{"formula": "(0001)-cut slab of B4 (wurtzite, P63mc) GaN with 3 cationic layers and vacuum on both sides", "case": "3 each of F⁻ and H⁺ adsorbed on the positive and negative surfaces, respectively, per 2×2 cell of 35 Å²", "xc": "r2SCAN+rVV10", "remark": "not checked against measurements", "mean M–(μ_3-N) bond distance on the face with negative bound charge [Å]": 1.88, "mean Bader charge on N atoms coordinated to 3 cations on the negatively poled surface [e]": -1.61, "mean bond distance to the cations for 3-coordinate NH on the negatively polarised face [Å]": 1.96, "⟨q_Bader⟩ for NH coordinated by 3 cations on the negative polar face [e]": -1.10}
{"formula": "a free-standing (0001) film of 10 cation layers cut from wurtzite (P63mc) AlN", "case": "bare", "xc": "r2SCAN+rVV10", "remark": "not checked against measurements", "mean M–(μ_3-N) bond distance on the face with negative bound charge [Å]": 1.82, "mean Bader charge on N atoms coordinated to 3 cations on the negatively poled surface [e]": -2.03}